DFT results

When ZrTi2V2N5 (zirconium titanium vanadium nitride) [Immm, no. 71] (biaxially strained by +1% in the (001) plane) is calculated with GFN1-xTB (tight binding), the energy relative to the unstrained cell is 2.812 meV/atom and the mean in-plane stress, positive in tension is 4.392 GPa.